Computed values

When Cu1 S7 Si1 Tb3 (space group No. 173) is calculated with r2SCAN, the elastic constant (C11) is 138 GPa, the elastic constant (C12) is 44.0 GPa, the elastic constant (C13) is 55.9 GPa, the elastic constant (C33) is 101 GPa and the elastic constant (C44) is 41.1 GPa. We ran r2SCAN on AgCuAl2S4 (space group I-42m) and found that its elastic constant (C11) is 106 GPa, its elastic constant (C12) is 73.6 GPa, its elastic constant (C13) is 66.9 GPa, its elastic constant (C33) is 102 GPa, its elastic constant (C44) is 34.7 GPa and its elastic constant (C66) is 44.9 GPa. When ordered Sr0.5Ca1.5Sn (space group No. 26) is calculated with r2SCAN, the elastic constant (C44) is 19.3 GPa, the elastic constant (C55) is 27.8 GPa and the elastic constant (C66) is 21.3 GPa. We ran r2SCAN on Al6 Mg1 O10 (space group No. 8) and found that its elastic constant (C11) is 392 GPa, its elastic constant (C12) is 131 GPa, its elastic constant (C13) is 99.9 GPa, its elastic constant (C22) is 408 GPa, its elastic constant (C23) is 101 GPa and its elastic constant (C33) is 405 GPa. When Bi1 F1 O3 Te1 (space group No. 29) is calculated with r2SCAN, the elastic constant (C44) is 9.1 GPa, the elastic constant (C55) is 34.0 GPa and the elastic constant (C66) is 20.2 GPa. When Ag1 Al1 Cd1 Te3 (space group No. 8) is calculated with r²SCAN+rVV10 and r²SCAN, the elastic constant (C11) is 75.4 GPa, the elastic constant (C12) is 31.0 GPa, the elastic constant (C13) is 36.5 GPa, the elastic constant (C22) is 69.1 GPa, the elastic constant (C23) is 37.4 GPa and the elastic constant (C33) is 67.3 GPa. When BaBeSiO4 (space group Cm) is calculated with r2SCAN, the elastic constant (C11) is 171 GPa, the elastic constant (C12) is 56.8 GPa, the elastic constant (C13) is 33.7 GPa, the elastic constant (C22) is 255 GPa, the elastic constant (C23) is 60.4 GPa and the elastic constant (C33) is 176 GPa. When As1 K1 Zn1 (space group No. 187) is calculated with r²SCAN+rVV10 and r²SCAN, the elastic constant (C11) is 115 GPa, the elastic constant (C12) is 34.2 GPa, the elastic constant (C13) is 7.8 GPa, the elastic constant (C33) is 50.0 GPa and the elastic constant (C44) is 15.1 GPa.